Formula & Symmetry & Case & Functional & Result \\
\hline
LaRh2B2O & #139 & +4.5% shear strain between [110] and [001] & r2SCAN & mean distance to the closest neighbouring atom 1.946 Å; shortest O–neighbor distance in the first coordination shell 1.538 Å; maximum first-shell bond length around oxygen 1.538 Å \\
At2Cl & #5 & on the lattice of At2Br & rVV10 & mean distance to the closest neighbouring atom 2.811 Å; average nearest-neighbor distance at the 2-coordinate Cl site 2.770 Å \\
ZnTe & F-43m & +1.6% uniaxial strain along [111], other dimensions held & r2SCAN & mean distance to the closest neighbouring atom 2.658 Å; shortest Te–neighbor distance in the first coordination shell 2.658 Å; maximum first-shell bond length around tellurium 2.673 Å \\
Pb3S2Se & #36 & on the lattice of Hg3S2Se & PBEsol & mean distance to the closest neighbouring atom 2.692 Å; average nearest-neighbor distance at the 4-coordinate Pb site 2.862 Å \\
ordered Ga0.4Al0.6P0.4As0.6 & #160 & on the lattice of In2Al3P2As3 & r2SCAN & mean distance to the closest neighbouring atom 2.475 Å; average nearest-neighbor distance at the 4-coordinate Ga site 2.494 Å \\
Na2Ga2OSe3 & #5 & +1% uniaxial strain along [010], other dimensions held & r2SCAN & mean distance to the closest neighbouring atom 2.204 Å; shortest Se–neighbor distance in the first coordination shell 2.399 Å; maximum first-shell bond length around selenium 2.428 Å \\
Y2Ir2Cu & #71 & on the lattice of Y2Ir2Ag & r2SCAN & mean distance to the closest neighbouring atom 2.719 Å; average nearest-neighbor distance at the 4-coordinate Cu site 2.743 Å \\
Sm2ZnAl & #123 & on the lattice of Sm2ZnIn & PBEsol & mean distance to the closest neighbouring atom 3.222 Å; average nearest-neighbor distance at the 14-coordinate Al site 3.462 Å \\
SnCdSeTe & #186 & on the lattice of SnZnSeTe & r2SCAN+rVV10 & mean distance to the closest neighbouring atom 2.703 Å; average nearest-neighbor distance at the 3-coordinate Cd site 2.560 Å \\
Ga7As3Sb4 & #160 & on the lattice of In7As3Sb4 & r2SCAN & mean distance to the closest neighbouring atom 2.703 Å; average nearest-neighbor distance at the 4-coordinate Ga site 2.759 Å \\
Ta5Zr & #65 & on the lattice of Ta5Nb & r2SCAN & mean distance to the closest neighbouring atom 2.813 Å; average nearest-neighbor distance at the 8-coordinate Zr site 2.903 Å \\
In2AlGa3As6 & P1 & on the lattice of In2AlGa3P6 & r2SCAN & mean distance to the closest neighbouring atom 2.393 Å; average nearest-neighbor distance at the 4-coordinate As site 2.429 Å \\
CaZrN2 & R-3m & +1% biaxial strain in the (0001) plane, other dimensions held & r2SCAN & mean distance to the closest neighbouring atom 2.333 Å; shortest Ca–neighbor distance in the first coordination shell 2.513 Å; maximum first-shell bond length around calcium 2.513 Å \\
Ga2AlAs3 & #164 & on the lattice of In2AlAs3 & r2SCAN & mean distance to the closest neighbouring atom 2.744 Å; average nearest-neighbor distance at the 6-coordinate Ga site 2.799 Å \\
ordered Al0.5Ga1.5NP & #156 & on the lattice of AlGa3N2As2 & r2SCAN & mean distance to the closest neighbouring atom 2.119 Å; average nearest-neighbor distance at the 4-coordinate P site 2.329 Å \\
BaAuO2 & #194 & +2.25% shear strain between [0001] and [11-20] & r2SCAN & mean distance to the closest neighbouring atom 2.102 Å; shortest Au–neighbor distance in the first coordination shell 1.911 Å; maximum first-shell bond length around gold 1.911 Å \\
α-Ti & P63/mmc & +1.5% shear strain between [11-20] and [1-100] & r2SCAN & mean distance to the closest neighbouring atom 2.864 Å; shortest Ti–neighbor distance in the first coordination shell 2.864 Å; maximum first-shell bond length around titanium 2.955 Å \\
ZrMo3CN3 & #156 & on the lattice of TiMo3CN3 & r2SCAN & mean distance to the closest neighbouring atom 2.142 Å; average nearest-neighbor distance at the 6-coordinate Zr site 2.251 Å \\
ordered BaZr0.5Ti0.5N2 & #82 & on the lattice of Ba2HfZrN4 & r2SCAN & mean distance to the closest neighbouring atom 2.193 Å; average nearest-neighbor distance at the 4-coordinate Ti site 1.955 Å \\
L12 Ni3Fe & #221 & -3% uniaxial strain along [110], other dimensions held & r2SCAN & mean distance to the closest neighbouring atom 2.410 Å; shortest Fe–neighbor distance in the first coordination shell 2.410 Å; maximum first-shell bond length around iron 2.485 Å \\
LiCdP & F-43m & on the lattice of LiCdAs & PBEsol & mean distance to the closest neighbouring atom 2.702 Å; average nearest-neighbor distance at the 8-coordinate P site 2.702 Å \\
germanium(IV) selenide & #20 & on the lattice of SiSe2 & r2SCAN & mean distance to the closest neighbouring atom 2.348 Å; average nearest-neighbor distance at the 4-coordinate Ge site 2.359 Å \\
B3N2As & #119 & -3.6% uniaxial strain along [001], other dimensions held & r2SCAN & mean distance to the closest neighbouring atom 1.687 Å; shortest N–neighbor distance in the first coordination shell 1.638 Å; maximum first-shell bond length around nitrogen 1.642 Å \\
Sc2SnSi3O11 & P1 & on the lattice of Al2SnSi3O11 & r2SCAN+D3(BJ) & mean distance to the closest neighbouring atom 1.703 Å; average nearest-neighbor distance at the 5-coordinate Sc site 2.020 Å \\